First-principles data

When InGe2SbSe5 (P3m1) is calculated with r2SCAN+rVV10, the formation enthalpy is -0.31 eV per atom.
We ran PET-OMAD-S (machine-learned potential) on ZnTaSi2 (P4/mmm, #123) and found that its formation enthalpy is -0.03 eV per atom.